{"formula": "(001)-oriented CdI surface", "sg": "I4/mmm, No. 139", "xc": "r2SCAN+rVV10", "ionization potential [eV]": 5.75}
{"formula": "HfMoO2(PO4)2", "sg": "P4/n", "case": "(001) surface", "xc": "r²SCAN", "ionization potential [eV]": 8.61}
{"formula": "HgIn2S4", "sg": "P21/m", "case": "(001) surface", "xc": "r2SCAN+rVV10", "ionization potential [eV]": 6.56}
{"formula": "(100)-oriented Sr3AsN surface", "sg": "Pnma, No. 62", "xc": "r2SCAN+rVV10", "ionization potential [eV]": 1.84}
{"formula": "(100)-oriented CuCs2HSe2 surface", "sg": "C2/m, No. 12", "xc": "r2SCAN+rVV10", "ionization potential [eV]": 3.51}
{"formula": "BiAl3O6", "sg": "P-3", "case": "(0001) surface", "xc": "r2SCAN+D4", "ionization potential [eV]": 4.67}
{"formula": "(0001)-oriented TiNa2Cl6 surface", "sg": "P-31m, No. 162", "xc": "r2SCAN+rVV10", "ionization potential [eV]": 8.28}
{"formula": "LaB2N3", "sg": "P63/mcm", "case": "(0001) surface", "xc": "r2SCAN+rVV10", "ionization potential [eV]": 1.75}
{"formula": "(001)-oriented BeLiP surface", "sg": "P4/nmm, No. 129", "xc": "r²SCAN", "ionization potential [eV]": 3.22}